Relaxed structures from a DFT study of N on O's site next to interstitial H in ZnO (P63mc)

They can include metastable forms and reference structures, such as a clean host or a free molecule. Learned potentials proposed many of the starting structures, and made any amorphous part.

A periodic cell (HNO69Zn70, charge +1, net moment 1 μB), relaxed in HSE06:
141
Lattice="0 11.2078 -5.2115 8.0885 -8.4059 -5.2115 -8.0885 -8.4059 -5.2115" pbc="T T T"
O 0.001 -9.328 -13.668
O 0.038 -3.752 -13.708
Zn -3.22 -1.874 -13.054
Zn -0.04 -7.488 -12.97
Zn -1.594 -4.667 -13.041
Zn 1.64 -4.66 -13.013
Zn 0.013 -1.876 -13.043
Zn 3.241 -1.829 -12.992
O 0.025 -13.09 -11.067
O 1.614 -10.264 -11.062
O -1.604 -4.671 -11.065
O -3.219 -1.874 -11.072
O 0.006 -1.876 -11.066
O -1.629 0.937 -11.051
O -4.872 0.952 -11.061
O -1.611 -10.276 -11.046
O -3.233 -7.469 -11.042
O -0.007 -7.472 -11.018
O 3.228 -7.473 -11.028
O 1.62 -4.673 -11.049
O 3.228 -1.862 -11.026
O 1.612 0.931 -11.042
O 4.846 0.936 -11.049
Zn 0.016 -14.94 -10.457
Zn -1.603 -12.146 -10.433
Zn 1.62 -12.12 -10.424
Zn 0.001 -9.344 -10.405
Zn -1.624 -6.527 -10.408
Zn 1.614 -6.534 -10.404
Zn -3.219 -3.74 -10.435
Zn 0.006 -3.736 -10.419
Zn 3.235 -3.734 -10.417
Zn -4.819 -0.97 -10.444
Zn -1.604 -0.936 -10.438
Zn 1.608 -0.932 -10.41
Zn 4.843 -0.927 -10.412
Zn -3.225 1.879 -10.414
Zn -0.004 1.868 -10.424
Zn 3.226 1.866 -10.418
Zn 6.447 1.867 -10.418
Zn -6.534 1.448 -10.242
O -1.601 -12.147 -8.455
O -6.467 -3.727 -8.456
O -3.237 -3.734 -8.456
O -4.855 -0.919 -8.468
O -1.621 -0.935 -8.461
O -1.617 4.669 -8.454
O 4.877 4.663 -8.458
O 1.623 -12.139 -8.45
O -3.242 -9.335 -8.436
O -0.005 -9.341 -8.433
O 3.228 -9.341 -8.438
O -4.877 -6.538 -8.442
O -1.631 -6.533 -8.433
O 1.609 -6.535 -8.432
O 4.838 -6.536 -8.434
O -0.001 -3.737 -8.445
O 3.234 -3.733 -8.44
O 6.466 -3.721 -8.444
O 1.614 -0.931 -8.431
O 4.857 -0.924 -8.437
O -6.476 1.853 -8.396
O -3.244 1.873 -8.445
O -0.002 1.871 -8.442
O 3.235 1.87 -8.437
O 6.477 1.867 -8.445
O -4.827 4.694 -8.385
O 1.632 4.672 -8.45
Zn -4.861 -10.28 -7.857
Zn -1.621 -10.279 -7.82
Zn 1.612 -10.273 -7.807
Zn 4.848 -10.266 -7.815
Zn -3.241 -7.466 -7.815
Zn -0.007 -7.471 -7.815
Zn 3.223 -7.474 -7.812
Zn -4.852 -4.657 -7.825
Zn -1.619 -4.662 -7.816
Zn 1.618 -4.666 -7.814
Zn 4.851 -4.665 -7.819
Zn -6.468 -1.86 -7.826
Zn -3.237 -1.865 -7.831
Zn -0.008 -1.87 -7.825
Zn 3.239 -1.866 -7.823
Zn 6.468 -1.86 -7.811
Zn -4.82 0.922 -7.771
Zn -1.619 0.929 -7.836
Zn 1.616 0.939 -7.818
Zn 4.85 0.94 -7.812
Zn -3.209 3.731 -7.791
Zn 0.009 3.747 -7.837
Zn 3.25 3.742 -7.83
Zn -1.625 6.535 -7.833
Zn 1.621 6.536 -7.831
H -5.649 -8.205 -6.129
N -6.299 -7.424 -5.96
O 6.514 -7.481 -5.851
O -3.241 -1.848 -5.854
O -1.636 0.935 -5.858
O 0.001 3.762 -5.857
O -1.651 6.522 -5.853
O -0.043 9.299 -5.858
O -3.245 -7.458 -5.83
O 0.006 -7.473 -5.836
O 3.251 -7.476 -5.834
O -1.619 -4.666 -5.838
O 1.625 -4.67 -5.836
O 4.871 -4.677 -5.839
O -4.837 -4.626 -5.845
O -0.011 -1.874 -5.846
O 3.248 -1.873 -5.84
O 1.61 0.939 -5.825
O -3.239 3.727 -5.823
O 3.244 3.742 -5.845
O 1.62 6.554 -5.844
Zn 1.617 -0.953 -5.26
Zn -0.03 1.891 -5.277
Zn -1.601 -6.534 -5.22
Zn 1.63 -6.539 -5.219
Zn 4.871 -6.545 -5.225
Zn -3.211 -3.697 -5.211
Zn 0.006 -3.741 -5.218
Zn 3.248 -3.744 -5.222
Zn -4.859 -0.937 -5.2
Zn -1.62 -0.926 -5.224
Zn 4.859 -0.934 -5.211
Zn -3.241 1.864 -5.196
Zn 3.24 1.877 -5.237
Zn -1.627 4.661 -5.209
Zn 1.626 4.674 -5.226
Zn -0.043 7.399 -5.221
Zn -4.752 -6.413 -5.106
O 1.605 -0.944 -3.267
O -0.059 1.904 -3.288
O -3.235 -3.725 -3.236
O -0.001 -3.744 -3.237
O 3.244 -3.739 -3.236
O -1.622 -0.931 -3.241
Zn 1.538 0.951 -2.82
Zn -0.011 -1.877 -2.64
Zn -1.64 0.933 -2.622
Zn -0.003 3.762 -2.627
